Simulation summary

r²SCAN+rVV10 gives ZrO$_{2}$:In (Pca2₁, 6.25% cation-site substitution, 1.56% of O sites vacant for charge balance) (in-plane lattice fixed to the polar phase's (001) plane at +2% biaxial strain, most stable orientation of this phase, one Zr$_{30}$In$_{2}$O$_{63}$ special quasirandom structure) an average Bader charge of In of 1.99 e, an average Bader charge of Zr of 2.69 e and an average Bader charge of O of -1.34 e.
r²SCAN on HSE06 geometries predicts that the O–H complex (O$_\text{As}$–H$_\text{i}$) in zinc-blende AsGa (charge +1, spin 1/2, about Cs symmetry, nucleus: As with 4 Ga at 2.45 to 2.46 Å, 2.45 Å from the atom with the most spin) (remark: this charge is never the stable one) has a C$_{Q}$(⁷⁵As) of 12.5 MHz and an atomic spin population (Voronoi partitioning) of 0.044 electrons.
r²SCAN+rVV10 gives the band of the symmetric In-C stretch of CH3 bonded to In (one mode per cell) at the reacting site after the step O-H* + InMe3 → O-InMe2* + CH4 on hydroxylated ($\bar{1}$11)-oriented monoclinic HfO$_{2}$ surface with 2.3 × 10¹⁴ terminal and 2.3 × 10¹⁴ bridging OH per cm² (1.3 nm² supercell) (remark: such values missed their lab check in r2SCAN+rVV10; noisy force constants; the product may have lower forms) a harmonic frequency of 472 cm^-1 and a harmonic wavenumber ν̃ of the deuterated analogue (D instead of H) of 428 cm^-1.
r²SCAN+rVV10 predicts that the reaction Sb(CH3)3(g) → Sb(CH3)2* + CH3* (dissociative adsorption; Sb(CH3)2 goes to the Sb atom and CH3 to the Al atom) at two bonded surface atoms (bare Al and bare Sb) on bare AlSb(110) (surface cell area 1.61 nm²) (remark: not checked against measurements) has an adsorption energy before reaction, E(adsorbed) − E(separated) of -1.21 eV and a ΔE$_{rxn}$ from the separated reactants to the product of -1.67 eV.
HSE06 ΔSCF on r²SCAN+rVV10 geometries predicts that a surface O atom (bonded to 2 Al, and to B of the adsorbate; 0.1 Å below the adsorbate-free surface's top heavy atom; one of 2 alike) beside the adsorbed product of the step O-H* + O-BCl2* → (O)2BCl* + HCl (earlier: BCl3 binds at O-H and loses Cl as HCl) on hydroxylated α-Al$_{2}$O$_{3}$(0001) surface with 15.3 bridging OH groups per nm² (adsorbate coverage of 0.73 per nm²) (remark: its lab check passed, but had no case like this; the product may have lower forms) has an O 1s core-level binding energy (CLBE, from the surface's pre-adsorption vacuum level, aligned to one measured peak) of 534.76 eV and a ΔBE(O 1s) vs. the substrate peak of 0.61 eV.
PBE0-D3(BJ) on r²SCAN+rVV10 geometries predicts that one Kr atom in amorphous phase of GeSe$_{2}$ (at one cell's bottleneck, in a ring of 10 Ge and 10 Se atoms, centred 2.55 Å from the nearest atom of the undisturbed glass, closest contact Kr to Se 3.10 Å) (remark: not checked against measurements; a learned potential made the glass) has an activation energy for permeation, from the gas phase to the top of the easiest path through the glass of 0.62 eV and a migration energy E$_{m}$ (deepest site to the peak of the lowest-barrier path across the glass) of 0.84 eV.
DFT (r2SCAN) predicts that O$_\text{i}$ migration in orthorhombic NiSi (Pnma, no. 62) (top of the minimum-energy path for diffusion along [010], 2 Si and 2 Ni in the coordination shell of O) has a d$_{min}$(O-Si) of 1.65 Å, a d$_{min}$(O-Ni) of 2.11 Å, a distance from O to the nearest ideal Si lattice site of 1.32 Å and an O jump distance of 0.91 Å.
PBEsol + transition-state theory with r²SCAN vibrations predicts that the La adatom on Si-terminated ThSi2-type LaSi2(101) (top atoms shifted to the lowest form found in the cut's own cell) (remark: the same calculation in r2SCAN missed its lab check on pure metals' adatoms; its lowest form is La on Si's site plus Si adatom; a lower path may exist; this form of the face wouldn't be stable in equilibrium) has a lg D$_{defect}$ (D in cm²/s, 300 °C, along [010]) of -10.5, a decimal logarithm of the thickness-weighted surface mass diffusivity δD in cm³/s at 100 °C, [010] direction, in the stoichiometric crystal of -42.6, a decimal logarithm of the thickness-weighted surface mass diffusivity δD in cm³/s at 300 °C, [010] direction, in the stoichiometric crystal of -31.0 and a decimal logarithm of the thickness-weighted surface mass diffusivity δD in cm³/s at 400 °C, [010] direction, in the stoichiometric crystal of -27.7.
DFT-PBEsol predicts that the band of the antisymmetric W-C stretch of C bonded to O, Ru and three W (one mode per cell) at the reacting site after the step Ru(dmbd)(CO)3 → Ru(dmbd)(CO)2* + CO* (dmbd = 2,3-dimethylbutadiene) on W(110) with no preadsorbed species (1.1 nm² supercell) (remark: not checked against measurements; the product may have lower forms) has an absolute IR intensity A per cell (E-field perpendicular to the surface) of 0.0 km/mol.
rev-vdW-DF2 on r²SCAN+rVV10 geometries gives the reaction Al-O + CH3OH → Al-OCH3 + H-O of one molecule with one Al-O bond in amorphous LaAlO3 (mean over 3 typical bonds) (remark: the same calculation in r2SCAN+rVV10 missed its lab check on reaction energies; a learned potential made the glass; the search is unsure in glasses with a metal; many such bonds gave no path; at some sites the attacked bond doesn't fully break) an E(product) − E(empty glass) − E(free molecule) of 2.18 eV.
TASK predicts that interstitial O near the interface of amorphous SiO2 on amorphous InGaZnO4 (model 2) (1.1 Å into the amorphous SiO2 from interface 2, bonded to 1 In + 1 O at charge +1, bonded to 3 In at charge -2) (remark: one site in one model; the glass itself may hold the carrier; the defect moves or rebonds away from this site; its depth differs with its charge; the same calculation in HSE06 missed its lab check) has an ε(+1/0) − E$_{VBM}$, a-InGaZnO$_{4}$ of 0.30 eV.
transition-state theory on r²SCAN+rVV10 with PBEsol's prefactor predicts that a single Au adatom at a type-A step edge (square microfacet) of Hf(0001) (remark: this method missed its lab check on barriers; the slab's magnetism may be an artefact; the prefactor is assumed, and may be tenfold off) has a step-edge exchange rate per path for adatom descent at 25 °C of 0.00021 s⁻¹, a step-edge exchange rate per path for adatom descent at 100 °C of 0.31 s⁻¹, a step-edge exchange rate per path for adatom descent at 250 °C of 1300 s⁻¹ and a step-edge exchange rate per path for adatom descent at 400 °C of 140000 s⁻¹.
DFT-PBEsol predicts that polar orthorhombic (Pca21) ZrO2 with Si on 3.12% of the cation sites and Ce on 3.12% of the cation sites (stress-free, one quasi-random Zr30SiCeO64 cell, uniform polarization reversal through the tetragonal structure) (remark: not checked against measurements; probably an upper bound) has a polarisation switching barrier of 12.0 meV per formula unit.
DFT (r2SCAN) gives a Ga atom (bonded to 4 O; 3.01 Å from the defect) at an O vacancy holding one H (charge -1; as H on metal; the missing O was bonded to 1 In and 2 Ga; nearest metals Ga at 1.6 Å, Ga at 2.0 Å, In at 2.2 Å, Ga at 3.3 Å and Ga at 3.3 Å) in amorphous In-Ga oxide (In:Ga = 1:5) (remark: such values missed their lab check; a learned potential made the glass; metals trap two of the electrons, and in HSE06 such forms are almost never as stable as charge +1) a ⁷¹Ga C_Q of 24.0 MHz and a quadrupolar asymmetry parameter η$_{Q}$ of 0.79.
r²SCAN+rVV10 with HSE06 band edges predicts that K on Cd's site in wurtzite CdSe (P63mc) (remark: a further charge may be stable; this method missed its lab check) has a highest thermodynamically stable charge state of 0.00 e and a minimum stable charge state of -1 e.
HSE06 on r²SCAN+rVV10 geometries predicts that zb-ZnO:Ti with Ti on 4.17% of cation sites and compensating cation vacancies on 4.17% (no applied stress, one SQS realization with cell contents Zn$_{44}$Ti$_{2}$O$_{48}$) (remark: this method missed its lab check) has a theoretical electronic band gap (counting any defect levels) of 2.32 eV.
rev-vdW-DF2 with spin-orbit coupling predicts that an antiparallel GaSe-type AlSe/PtSe$_{2}$ heterobilayer (AlSe on top) in AbC/BaaB stacking (stacking sequence read from the bottom up, capital letters denote anions, lattice-matched by strain) (remark: not checked against measurements) has an energy of the top of the valence band measured from the vacuum level on the upper side, at 0.25 of the distance from Γ to K of -5.429 eV, a share of the VBM partial charge density in layer 1 from the bottom of 75 %, a share of the VBM partial charge density in layer 2 from the bottom of 25 %, a lowest conduction-band energy referred to the vacuum above (at 0.48 of the way from the zone centre to M) of -4.355 eV, a CBM weight on layer 1 from the bottom of 95 % and a CBM weight on layer 2 from the bottom of 5 %.
DFT (r2SCAN) predicts that N on Si's site near the interface of pseudomorphic Si0.75Ge0.25 on Si(001) (0.3 Å into the Si from interface 1, at a site bonded to 4 Si) (remark: one site in one model; the same calculation in HSE06 missed its lab check) has a defect transition level (0/-1) above E$_{V}$ of Si$_{0.75}$Ge$_{0.25}$ of 0.40 eV.
r²SCAN+rVV10 predicts that a loss peak (mostly the antisymmetric deformation of CH3 bonded to Si) in the infrared difference spectrum (after less before, reacting groups only, field normal to the surface, 20 cm-1 line width) of the step O-SiMe3* + AlCl3 → O-AlCl2* + SiMe3Cl (earlier: SiMe3(NMe2) binds at O-H and loses NMe2 as HNMe2) on α-cristobalite SiO2(101) with 4.9 single silanols per nm² (1.6 nm² cell) (remark: such values missed their lab check in r2SCAN+rVV10; the product may have lower forms) has a harmonic frequency of 1464 cm^-1.
DFT (r2SCAN) predicts that an H atom (of a hydroxyl; nearest O at 0.968 and 2.30 Å; its O has Zn at 1.89 Å (which has 4 O), Zn at 1.97 Å (5 O)) at interstitial H (charge -1; as a hydroxyl; nearest metals Zn at 2.4 Å, Zn at 2.5 Å, Ga at 2.9 Å, Ga at 3.2 Å and In at 3.3 Å) in amorphous In-Ga-Zn-O (In:Ga:Zn = 3:1:2) (remark: such values missed their lab check, which had only other elements; a learned potential made the glass; it may ionize in a larger cell; metals trap two of the electrons, and in HSE06 such forms are almost never as stable as charge +1; includes a lasting rearrangement of the glass) has a C_Q(²H) of 0.293 MHz and a quadrupolar asymmetry parameter η$_{Q}$ of 0.06.
RPBE//rev-vdW-DF2 predicts that NbF$_{5}$ on the Si-terminated (10$\bar{1}$2) surface of NbSi$_{2}$ precovered with 5.2 I/nm² (1.53 nm² surface supercell) (remark: the same calculation in rev-vdW-DF2 missed its lab check on clean surfaces; a ligand has nearly left the adsorbed molecule; it binds differently on the clean surface) has an E$_{ads}$ − E$_{ads}$(clean surface), positive if weaker of -0.50 eV.
r²SCAN-D4//ωB97X-D3(BJ) predicts that the gas-phase adduct of ZrCl$_{2}$F$_{2}$ with HF preceding protonolysis to ZrClF$_{3}$ and HCl (calculated as a singlet) (remark: not checked against measurements) has a ΔH(298 K) relative to separated reactants of -36.3 kJ mol⁻¹.
DFT (r2SCAN) gives the Zr–O complex (Zr$_\text{Ga}$–O$_\text{i}$) in beta-Ga$_{2}$O$_{3}$ (C2/m, no. 12) (charge state +1, Ga site with 6 O neighbours at 1.94–2.07 Å and O site with 3 Ga neighbours at 1.84–1.94 Å) (remark: such values missed their lab check, which had only other elements) an initial-state shift in Ga 2p core-electron binding energy (ΔCEBE) from its perfect-crystal value, for a single atom 2.6 Å from the defect center of 0.75 eV, an initial-state shift in Ga 2p core-electron binding energy (ΔCEBE) from its perfect-crystal value, for a single atom 2.8 Å from the defect center of 0.36 eV, an initial-state shift in Ga 2p core-electron binding energy (ΔCEBE) from its perfect-crystal value, for a single atom 3.0 Å from the defect center of 0.52 eV and an initial-state shift in Ga 2p core-electron binding energy (ΔCEBE) from its perfect-crystal value, for a single atom 3.9 Å from the defect center of 0.31 eV.
rev-vdW-DF2 predicts that Rh(CH2CHCH2)(CO)2 adsorbed on Si-terminated MnP-type RhSi(011) (axes b < a < c) precovered with 7.6 CH3 per nm² (1.58 nm² cell) (remark: the layer rearranges into a higher form than its reference, and a lower one may exist; the search may have missed a lower arrangement of the layer) has a shortest Rh–Si bond length between adsorbate and surface of 2.39 Å, a minimum Rh-Rh bond length between adsorbate and surface of 2.74 Å, a shortest C–Si bond length between adsorbate and surface of 1.94 Å, a shortest C–Rh bond length between adsorbate and surface of 2.07 Å, a longest Rh–C bond in the adsorbed species of 2.29 Å and a d$_{max}$(C-C) within the adsorbate of 1.50 Å.